When Ni₂VTiSi₂ in P2₁/m, monoclinic is calculated with r2SCAN, the ρ is 6.01 g/cm3, the energy relative to competing phases is 2 meV/atom, the cohesive energy is 5.41 eV/atom and the density of states at the Fermi level is 0.32 per eV per atom.